Computed values

amorphous In-Ga oxide (In:Ga = 3:1), random O atom, defect-free; r2SCAN with half a core hole (remark: such values missed their lab check; a learned potential made the glass); 1σ width of the distribution of O K-edge spectral centroids over 32 absorbing sites: 0.31 eV; E$_{centroid}$ (O K-edge XAS, 528–548 eV, 1 eV broadening, calibrated to expt. ZnO peak, avg. of the 8 sites bonded to 2 In + 1 Ga): 538.61 eV; E$_{centroid}$ (O K-edge XAS, 528–548 eV, 1 eV broadening, calibrated to expt. ZnO peak, avg. of the 6 sites bonded to 3 In): 538.24 eV; E$_{centroid}$ (O K-edge XAS, 528–548 eV, 1 eV broadening, calibrated to expt. ZnO peak, avg. of the 5 sites bonded to 3 In + 1 Ga): 538.56 eV; E$_{centroid}$ (O K-edge XAS, 528–548 eV, 1 eV broadening, calibrated to expt. ZnO peak, avg. of the 6 sites bonded to 4 In): 538.43 eV; E$_{centroid}$ (O K-edge XAS, 528–548 eV, 1 eV broadening, calibrated to expt. ZnO peak, avg. of the 6 sites bonded to 1 In + 2 Ga): 538.90 eV